{"formula": "F-adsorbed W(100) (θ = 2.5 F/nm², initially adsorbate-free surface)", "case": "0.80 nm² cell", "xc": "r2SCAN+rVV10", "remark": "from a provisional projection; r2SCAN+rVV10's magnetism here may be an artefact", "mean F-W ICOHP (added F bonded to 1 W) [eV]": -6.01, "mean F-W bond order ICOBI (added F bonded to 1 W)": 0.67}